Simulation summary

r²SCAN+D3(BJ) gives Hf2TiS5Se (space group Cm) (+1.5% uniaxial strain along [100]) a total energy per atom referenced to zero strain of 0.427 meV atom⁻¹ and a uniaxial stress (tension positive) of 0.400 GPa. DFT-r2SCAN gives L12 AlPt₃ (-2.4% isotropic strain within the (001) plane) (remark: doubtful) a total energy per atom referenced to zero strain of 20.87 meV atom⁻¹. GFN1-xTB (tight binding) gives SiGe (space group P3m1) (+4.5% biaxial strain in the (0001) plane) a total energy per atom referenced to zero strain of 40.98 meV atom⁻¹ and a mean in-plane stress σ∥ (positive = tensile) of 5.627 GPa. PBEsol+D3 gives hexagonal lanthana (+3.6% shear, axes [0001] and [112̄0]) a total energy per atom referenced to zero strain of 4.799 meV atom⁻¹ and a shear stress τ of 2.725 GPa. DFT-PBEsol gives tetragonal silver titanium telluride (Ag₄TiTe₄) (space group I4̄2m, tetragonal) (-1.5% isotropic strain within the (110) plane) a total energy per atom referenced to zero strain of 3.131 meV atom⁻¹ and a mean in-plane stress σ∥ (positive = tensile) of -1.217 GPa. PET-OMat-S+D3(BJ) (machine-learned potential) gives orthorhombic SnGeO₄ (space group Cmmm, orthorhombic) (+3% isotropic strain within the (001) plane) a total energy per atom referenced to zero strain of 17.72 meV atom⁻¹ and a mean in-plane stress σ∥ (positive = tensile) of 8.048 GPa. DFT-r2SCAN gives orthorhombic Zn₃CdSeTe₃ (space group Amm2, orthorhombic) (+0.5% isotropic strain within the (010) plane) a total energy per atom referenced to zero strain of 0.413 meV atom⁻¹ and a mean in-plane stress σ∥ (positive = tensile) of 0.461 GPa. DFT (LDA) gives cubic aluminium vanadate (space group F4̄3m, cubic) (-1% isotropic strain within the (001) plane) a total energy per atom referenced to zero strain of 0.907 meV atom⁻¹ and a mean in-plane stress σ∥ (positive = tensile) of -0.705 GPa. MS0 gives cubic indium nitride (space group F4̄3m, cubic) (uniaxial strain ∥ [111]: +1.2%) a total energy per atom referenced to zero strain of 1.068 meV atom⁻¹ and a uniaxial stress (tension positive) of 2.115 GPa. optPBE-vdW predicts that 3R β-CuCNS (space group R3m) (-1% uniaxial strain along [11-20]) has a total energy per atom referenced to zero strain of 0.214 meV atom⁻¹ and a uniaxial stress (tension positive) of -0.319 GPa. rigid-ion Morse (force field) predicts that titanium dioxide-II (space group Pbcn, orthorhombic) (+3.6% shear, axes [001] and [100]) has a total energy per atom referenced to zero strain of 5.603 meV atom⁻¹ and a shear stress τ of 4.793 GPa. LAK gives trigonal Th₂N₂Se (space group P3̄m1, trigonal) (uniaxial strain ∥ [11̄00]: +1%) a total energy per atom referenced to zero strain of 0.802 meV atom⁻¹ and a uniaxial stress (tension positive) of 1.391 GPa. DFT-PBEsol predicts that cubic magnesium zinc indium oxide (MgZnIn₄O₈) (space group F4̄3m, cubic) (uniaxial strain ∥ [111]: -2.25%) has a total energy per atom referenced to zero strain of 3.670 meV atom⁻¹ and a uniaxial stress (tension positive) of -4.029 GPa. DFT-r2SCAN gives beta-cristobalite SiO2 (space group I-42d) (-1% uniaxial strain along [110]) a total energy per atom referenced to zero strain of 0.451 meV atom⁻¹ and a uniaxial stress (tension positive) of -0.500 GPa. DFT-r2SCAN predicts that rhombohedral Al₂In₃AsSb₄ (space group R3m, rhombohedral) (-1% isotropic strain within the (101̄0) plane) has a total energy per atom referenced to zero strain of 1.928 meV atom⁻¹ and a mean in-plane stress σ∥ (positive = tensile) of -1.004 GPa. DFT (LDA) gives orthorhombic silicon ditelluride (space group Ibam, orthorhombic) ((001) in-plane biaxial strain of +1.5%, no out-of-plane cell relaxation) a total energy per atom referenced to zero strain of 1.075 meV atom⁻¹ and a mean in-plane stress σ∥ (positive = tensile) of 0.454 GPa. DFT-r2SCAN gives NaYAs2O7 (space group C2) (+2% uniaxial strain along [100], other dimensions held) a total energy per atom referenced to zero strain of 2.136 meV atom⁻¹ and a uniaxial stress (tension positive) of 2.350 GPa. DFT (LDA) predicts that orthorhombic HgCd₂S₂Te (space group Imm2, orthorhombic) (+1.5% isotropic strain within the (010) plane) has a total energy per atom referenced to zero strain of 3.305 meV atom⁻¹ and a mean in-plane stress σ∥ (positive = tensile) of 1.286 GPa. PET-OMAD-S (machine-learned potential) predicts that monoclinic AlGa₂P₂As (space group Cm, monoclinic) (uniaxial strain ∥ [100]: -0.8%) has a total energy per atom referenced to zero strain of 0.477 meV atom⁻¹ and a uniaxial stress (tension positive) of -0.892 GPa. r²SCAN+D4 gives MgHgZn2S4 (space group R3m) (+1.2% biaxial strain in the (0001) plane) a total energy per atom referenced to zero strain of 2.274 meV atom⁻¹ and a mean in-plane stress σ∥ (positive = tensile) of 1.388 GPa. DFT-PBEsol gives scrutinyite (lead dioxide) (+2.4% shear, axes [001] and [100]) a total energy per atom referenced to zero strain of 1.195 meV atom⁻¹ and a shear stress τ of 1.162 GPa. DFT (LDA) predicts that trigonal silver tin gallium fluoride (AgSnGaF₆) (space group P312, trigonal) (-2% isotropic strain within the (112̄0) plane) has a total energy per atom referenced to zero strain of 0.244 meV atom⁻¹ and a mean in-plane stress σ∥ (positive = tensile) of -0.150 GPa. DFT-PBEsol predicts that orthorhombic In₄P₃Sb (space group Amm2, orthorhombic) ((100) in-plane biaxial strain of +1.5%, no out-of-plane cell relaxation) has a total energy per atom referenced to zero strain of 5.213 meV atom⁻¹ and a mean in-plane stress σ∥ (positive = tensile) of 1.956 GPa. PET-MAD-S 1.6 (machine-learned potential) predicts that orthorhombic Ta₂ZnAl intermetallic (space group Amm2, orthorhombic) (+1% isotropic strain within the (001) plane) has a total energy per atom referenced to zero strain of 3.150 meV atom⁻¹ and a mean in-plane stress σ∥ (positive = tensile) of 3.047 GPa.